Calculated properties

the fragmentation of adsorbed Ta(CH3)3 into Ta(CH3)2 and CH3 adspecies on Al-terminated Al3Ta(110) was studied in optB88-vdW//rev-vdW-DF2 (remark: the same calculation in rev-vdW-DF2 missed its lab check; the saddle has no imaginary mode on a rigid slab), where its forward activation barrier from the adsorbed reactant equals 0.59 eV.

Within PBEsol + Landauer transport, the Σ11 (441)/(-2-25)[1-10] asymmetric tilt grain boundary in fcc Al (remark: the same calculation in r2SCAN missed its lab check; a lower structure may exist) is found to have an ASR (area-specific resistance) of 0.365 fΩ m², a mean electron reflection probability for incidence from the (441) grain of 34.0 %, a mean electron reflection probability for incidence from the (-2-25) grain of 36.2 % and an area-normalized Landauer conductance of 0.9607 ×10¹⁵ S/m².

3-layer WSe2 with AbA BcB AbA stacking (stacking written from the bottom layer up, anion sites capitalized, field-effect doping with two symmetric gates, 300 K electronic temperature, no relaxation upon doping, top vacuum referenced to bottom vacuum, both extrapolated to the midpoint between the two surface atomic planes) was studied in rev-vdW-DF2 with spin-orbit coupling (remark: the same calculation in r2SCAN+rVV10 missed its lab check), where its electrostatic potential difference across the stack at a hole concentration of 3×10¹³ cm⁻² equals 0.0 mV, its electrostatic potential difference across the stack at a hole concentration of 1×10¹³ cm⁻² equals 0.0 mV, its electrostatic potential difference across the stack at a hole concentration of 0.3×10¹³ cm⁻² equals 0.0 mV, its potential step at charge neutrality equals 0.0 mV, its electrostatic potential jump at a sheet electron density of 0.3×10¹³ cm⁻² equals 0.0 mV and its electrostatic potential jump at a sheet electron density of 1×10¹³ cm⁻² equals 0.0 mV.

the gas-phase dissociative electron attachment e⁻ + BH2(OiPr) → BH(OiPr)⁻ + H was studied in PBE0-D3(BJ)//ωB97X-D3(BJ) (remark: not checked against measurements), where its thermochemical onset at 0 K equals 4.26 eV.

Within ωB97M-V//ωB97X-D3(BJ), gaseous ZrCl2(OH)⁻ (singlet, anion of: dichloro(hydroxo)zirconium) is found to have a singlet–triplet splitting ΔEST (triplet minus singlet, no ZPE) of 0.28 eV.

Carbon replacing oxygen (CO) in hafnia (Pca21) (minimum-energy configuration at every charge state) was studied in HSE06 (remark: not checked against measurements), where its (−1/−2) CTL above the VBM equals 3.10 eV, its pressure coefficient of ε(-1/-2) − EV equals 19 meV/GPa and its pressure coefficient of the (-1/-2) transition level relative to the conduction band, as depth below the CBM equals -11 meV/GPa.

Within r2SCAN+rVV10, the band of the antisymmetric Ge-H stretch of GeH3 bonded to Ge (2 modes per cell) at the reacting site after the step GeH4(g) → GeH3* + H* (at the two atoms of one dimer (bare Ge and bare Ge)) on otherwise H-passivated Si(001)-(2×1) surface (2.4 nm² supercell) (remark: the product may have lower forms) is found to have an intensity-weighted band centre (harmonic) of 2140 cm-1, an anharmonic wavenumber estimated from a Morse potential of 2062 cm-1 and a harmonic frequency with H replaced by D of 1526 cm-1.

Within r2SCAN, an O atom (bonded to 2 In and 2 Ga; 2.72 Å from the defect) at an O vacancy (charge +2; the missing O was bonded to 2 In and 2 Ga; nearest metals In at 2.1 Å, Ga at 2.4 Å, Ga at 2.5 Å, In at 2.5 Å and Ga at 3.6 Å) in amorphous In-Ga-O with In:Ga = 1:2 (remark: not checked against measurements; a learned potential made the glass; without the cell's charged background, about 0.2 eV higher per unit of positive charge; with the core hole its sign may differ) is found to have an initial-state oxygen 1s core-electron binding energy minus its mean value in the film without defects of -0.21 eV and an initial-state chemical shift of the O 1s XPS binding energy from the same atom's defect-free value of 0.24 eV.

Within r2SCAN+rVV10, the reaction Si-O + CH3OH → Si-OCH3 + H-O of one molecule with one Si-O bond in SiO2 glass (one representative site, d(Si–O) = 1.61 Å, ∠Si–O–Si = 158°, attacked Si bound to 4 O, leaving O to 2 Si) (remark: not checked against measurements; a learned potential made the glass) is found to have an encounter complex energy relative to the infinitely separated molecule and glass of -0.33 eV.

Within HSE06 on r2SCAN geometries, an O atom (bonded to 2 In, 1 Ga and 1 Zn; to 2 In and 1 Zn without the defect; 3.60 Å from the defect) at interstitial H (charge -1; as a hydroxyl; nearest metals In at 2.3 Å, In at 2.5 Å, Zn at 2.5 Å, In at 2.6 Å and In at 2.8 Å) in amorphous In-Ga-Zn oxide (In:Ga:Zn = 4:2:3) (remark: such values missed their lab check; a learned potential made the glass; metals trap two of the electrons, and in HSE06 such forms are almost never as stable as charge +1) is found to have a ¹⁷O QCC (C_Q) of 2.12 MHz.

gaseous FeH(CO)3 (name: tricarbonylhydridoiron) was studied in PBE0-D3(BJ)//ωB97X-D3(BJ) (remark: not checked against measurements; the double hybrid and the other functionals disagree; a ground state's spin is unsure), where its electron affinity (adiabatic) equals 1.70 eV.

An O atom (bonded to C, and to 3 Co of the surface) of intact adsorbed MeCHO on clean Co(0001) surface (θ = 1.19 nm⁻²) was studied in r2SCAN ΔSCF on r2SCAN+rVV10 geometries (remark: not checked against measurements), where its core-level O 1s binding-energy shift (relative to O bonded to C in gaseous MeCHO, after adding the adsorbate-free surface's work function) equals -2.09 eV, its initial-state part of the O 1s shift (relative to O bonded to C in gaseous MeCHO, after adding the adsorbate-free surface's work function) equals 2.29 eV and its final-state (screening) part of the O 1s shift (relative to O bonded to C in gaseous MeCHO, after adding the adsorbate-free surface's work function) equals -4.38 eV.

Pbcn-phase Hf0.5Zr0.5O2 (epitaxial constraint: polar phase (111), biaxial strain +3%, orientation of lowest energy for this phase, 1 SQS, Hf16Zr16O64) was studied in r2SCAN+rVV10 (remark: not checked against measurements), where its relative energy (polar Pca2_1 film = 0) equals 44.6 meV per formula unit.

Within r2SCAN, AlN in the NaCl (B1) structure containing 25% erbium on the metal sites (cell and ions relaxed to zero stress, single Al36Er12N48 SQS cell) (remark: not checked against measurements) is found to have an a-axis length of 4.324 angstrom.

The reaction HF(g) → F(surface) + 1/2 H2(g) on F adsorbed on clean Cu(111), coverage 1.5 nm⁻² (surface unit cell of 0.66 nm²) was studied in rev-vdW-DF2//r2SCAN+rVV10 (remark: r2SCAN+rVV10 missed its lab check), where its cumulative average reaction energy up to this coverage, starting from zero equals -0.10 eV.

Within r2SCAN+rVV10, wurtzite-structure AlN with 33.3% of its cation sites occupied by Gd ((0001) film, equibiaxial strain 0%, one SQS realization (Al32Gd16N48), single polarization domain) (remark: not checked against measurements) is found to have an elastic constant C11 of 245 GPa, an elastic constant C12 of 127 GPa, an elastic constant C13 of 119 GPa, an elastic constant C33 of 238 GPa and an elastic constant C44 of 67 GPa.

Sodium replacing gallium (NaGa) in monoclinic gallium(III) oxide (minimum-energy configuration at every charge state) was studied in r2SCAN (remark: not checked against measurements), where its relaxation volume for q = -2, EF at the VBM equals 9.4 Å^3, its relaxation volume ΔV_rel of the -2 charge state, Fermi energy at the conduction band edge equals -5.1 Å^3, its dE_f/dε_∥ ((001) biaxial strain, tension positive, charge state -2, EF = E_VBM) equals -157 meV/% and its dE_f/dε (uniaxial stress ∥ [100], tensile ε > 0, q = -2, EF = E_VBM) equals -32 meV/%.

The reaction MoO2Cl2 → MoO2Cl* + Cl* at a full inhibitor layer of 3-hexyne (bound by hexyne → C6H9* + ½ H2; 3.4 per nm²) on bare W(110) (1.48 nm² cell) was studied in optB88-vdW//r2SCAN+rVV10 (remark: not checked against measurements; the top may be a constrained point on the way into the layer), where its TS energy relative to separated reactants equals -0.07 eV.

Within r2SCAN, In-doped 3C-SiC (F-43m) with 3.12% of the C sites substituted (1.5×10²¹ cm⁻³) (periodically doped with neutral impurities, r2SCAN cell parameters from before doping, excluding SOC) (remark: not checked against measurements) is found to have a band velocity relative to the undoped band's (corrected for the array's band folding, valence band, at the level that one hole per dopant would reach) of 0.93, a spectral weight kept by the valence band after unfolding, at the nominal EF for one hole per dopant of 68 %, a share of the band on In (valence band, at the level that one hole per dopant would reach) of 1.0 % and a share of the band on the replaced atom before doping (valence band, at the level that one hole per dopant would reach) of 2.3 %.

An In atom (bonded to 4 O; 3.78 Å from the defect) at interstitial H (charge -1; as a hydroxyl; nearest metals Zn at 2.5 Å, Zn at 2.5 Å, Zn at 2.7 Å, Zn at 3.2 Å and Zn at 3.6 Å) in low-density a-InGaZnO4 (ρ = 5.53 g/cm³) was studied in r2SCAN (remark: not checked against measurements; a learned potential made the glass; it may ionize in a larger cell; metals trap two of the electrons, and in HSE06 such forms are almost never as stable as charge +1; includes a lasting rearrangement of the glass; without the cell's charged background, about 0.2 eV higher per unit of positive charge; with the core hole its sign may differ), where its initial-state indium 1s core-electron binding energy minus its mean value in the film without defects equals 0.14 eV and its initial-state chemical shift of the In 1s XPS binding energy from the same atom's defect-free value equals -0.06 eV.

γ-titanium monohydride (P42/mmc) was studied in rev-vdW-DF2, where its volume equals 10 Å^3/atom.

the Sc + Rh system (two neutral atoms in free space) (most stable electronic state found, E = 0 for the dissociated atoms) was studied in scalar-relativistic CCSD(T) (remark: not checked against measurements), where its two-body interaction energy at 0.3 Å separation equals 6530.9 eV, its two-body interaction energy at 0.35 Å separation equals 4383.3 eV, its two-body interaction energy at 0.4 Å separation equals 3055.1 eV, its two-body interaction energy at 0.45 Å separation equals 2200.4 eV, its two-body interaction energy at 0.5 Å separation equals 1623.1 eV and its two-body interaction energy at 0.6 Å separation equals 931.8 eV.

Within PBEsol ΔSCF on r2SCAN geometries, a Zr atom (bonded to 8 O at 2.00 to 2.63 Å; bonded to the added O; 3.4 Å into the monoclinic ZrO2(010) from the electrode's outer plane) at interstitial O (1.8 Å into the monoclinic ZrO2(010) from the electrode's outer plane) in a stack of m-phase ZrO2(010) film between TiN(001) contacts with 5.5 added oxygen atoms per square nanometer (remark: atoms' shifts narrowly missed their lab check; one small model of the interface; includes a wider rearrangement of the stack; the oxide's binding energies are probably too high) is found to have a Fermi-referenced Zr 3d binding energy of the solid minus the vacuum-referenced value for ZrF4 gas of -9.08 eV.

Within PBEsol (partly with r2SCAN force constants) + T-matrix and Boltzmann transport, tin replacing silicon (SnSi) in zinc blende GeSi (F-43m) (ordered cell, neutral defect density 1e20 cm⁻³) (remark: the same calculation in r2SCAN missed its lab check; the real, disordered material conducts heat much less well) is found to have a mean phonon-defect scattering rate τ⁻¹ at a frequency of 0.5 THz of 0.022 ns⁻¹, a mean phonon-defect scattering rate τ⁻¹ at a frequency of 1 THz of 0.53 ns⁻¹, a mean phonon-defect scattering rate τ⁻¹ at a frequency of 1.5 THz of 8.0 ns⁻¹, a mean phonon-defect scattering rate τ⁻¹ at a frequency of 2 THz of 160 ns⁻¹, a mean phonon-defect scattering rate τ⁻¹ at a frequency of 3 THz of 41 ns⁻¹ and a mean phonon-defect scattering rate τ⁻¹ at a frequency of 4 THz of 38 ns⁻¹.